isolated Au adatom on Rh(111) under 3% biaxial compressive strain
functional: transition-state theory on RPBE with PBEsol's prefactor
remark: not checked against measurements; only a scale, as the barrier is under 3 kT
hopping rate per path in the easiest direction at 250 °C: 1.3e+11 s⁻¹
hopping rate per path in the easiest direction at 400 °C: 2.1e+11 s⁻¹

isolated W adatom on a pseudomorphic Rh monolayer on Cu(111)
functional: transition-state theory on r²SCAN+rVV10
remark: not checked against measurements; the program warned about an electronic state; the slab's magnetism may be an artefact; the added element's arrangement is assumed; the prefactor is assumed, and may be tenfold off
hopping rate per path in the easiest direction at 25 °C: 3.2e+08 s⁻¹
hopping rate per path in the easiest direction at 100 °C: 2.9e+09 s⁻¹
hopping rate per path in the easiest direction at 250 °C: 3.9e+10 s⁻¹
hopping rate per path in the easiest direction at 400 °C: 1.8e+11 s⁻¹